Calculated properties

With DFT-HSE06, we obtain for Ir$_{\mathrm{Ga}}$ in GaAl$_7$N$_8$ (Cm, #8) (an ordered alloy, with the pure elements as reservoirs) (remark: a hybrid suits this metal reservoir poorly; not checked against measurements) a defect formation energy ΔH$_D$,q (q = -2, E$_F$ = E$_V$) of 13.00 eV and a defect formation energy ΔH$_D$,q (q = -3, E$_F$ = E$_V$) of 18.00 eV.
With rev-vdW-DF2//r2SCAN+rVV10, we obtain for the reaction Sb(CH3)3(g) → Sb(CH3)2* + CH3* (dissociative adsorption; Sb(CH3)2 goes to the As atom and CH3 to the Ga atom) at two top atoms that face each other across a trough (bare Ga and bare As) on bare GaAs(110) (1.35 nm² cell) (remark: not checked against measurements) an E$_{ads}$ of the unreacted molecule (negative = bound) of -0.91 eV and a ΔE$_{rxn}$ from the separated reactants to the product of -0.56 eV.
With DFT-HSE06, we obtain for Zn on Hf's site near the interface of amorphous HfO2 on amorphous In3GaZn2O8 (0.9 Å into the amorphous HfO2 from interface 2, at a site bonded to 8 O) (remark: one site in one model) a net spin moment, q = -2 of 0.00 μ_B, a d(Zn–O), shortest bond of the Zn atom, q = -2 of 1.975 angstrom and an IAO charge on the zinc atom (q = -2) of 1.52 e.
With a mean-field microkinetic model on optB88-vdW//rev-vdW-DF2 (worse than guessing on published processes), we obtain for thermal ALD of Ni on Ni(111) from Ni(Me-amd)2, then N2O (doses: 10 Pa for 2 s then 100 Pa for 10 s, with 5 s purges, Me-amd: N,N'-dimethylacetamidinate) (remark: this model missed its lab check; the model has no sink for the precursor's carbon, so any that stays limits growth; self-limited growth, with solid C favoured; not yet steady) a net GPC (Ni, 200 °C) of 0.86 atoms/nm².
With HSE06 on r2SCAN geometries, we obtain for an In atom (bonded to 5 O; to 6 O without the defect; 2.66 Å from the defect) at an O vacancy (charge 0; the missing O was bonded to 3 In and 1 Zn; nearest metals In at 1.8 Å, In at 2.0 Å, Zn at 2.5 Å, In at 2.7 Å and In at 3.5 Å) in amorphous InZnO_x (In/Zn = 1/3) (remark: such values missed their lab check, which had only other elements; a learned potential made the glass; it may ionize in a larger cell) a ¹¹⁵In quadrupole coupling C_Q (eQV_zz/h) of 226 MHz.
Calculations on an unsupported (001) film with a thickness of 1.14 nm, made of tantalum monophosphide (TaP) (I4$_1$md, #109) (8 atomic layers, unlike faces with the top one Ta-terminated, with 9 H atoms/nm² adsorbed in an ordered layer on the top face, 300 K, current along the more conductive in-plane <100> axis) with DFT-r2SCAN (remark: not checked against measurements) yield a width-normalized ballistic conductance at ΔE$_F$ = -0.2 eV of 8.65 G₀/nm, a width-normalized ballistic conductance at ΔE$_F$ = -0.1 eV of 7.88 G₀/nm, a width-normalized ballistic conductance at ΔE$_F$ = +0.1 eV of 5.89 G₀/nm and a width-normalized ballistic conductance at ΔE$_F$ = +0.2 eV of 5.08 G₀/nm.
With RPBE//r2SCAN+rVV10, we obtain for the removal of one surface atom as AlF3(g) on rearranged form of fluorinated α-Al2O3(1-102), with terminal F and bridging F, after adsorbing 6.6 HF per nm² (1.22 nm² cell) (remark: not checked against measurements; a rebuilt layer, which a real surface needn't reach; an upper bound) a lowest removal energy found among the sites, with any ligands supplied by the surface of 1.76 eV.
With LAK on r2SCAN geometries, we obtain for an O vacancy with one H 2.7 Å away (charge 0; as H on metal; the missing O was bonded to 1 In and 3 Zn; the metals nearest to the vacant site are Zn at 1.8 Å, Zn at 1.9 Å, Zn at 1.9 Å, In at 2.6 Å and In at 2.9 Å) in amorphous InZnO_x (In/Zn = 1/2) (remark: not checked against measurements; a learned potential made the glass; it may ionize in a larger cell; this form is never the stable one in HSE06) an rms width of the whole ESR spectrum from In, Ga and H hyperfine coupling of 15.0 mT, a standard deviation of the full EPR spectrum due to In, Ga and H hyperfine splittings excluding the largest-contributing nucleus of 12.2 mT and a participation ratio P of the spin distribution (~160-atom cell, whole cell = 1) of 0.070.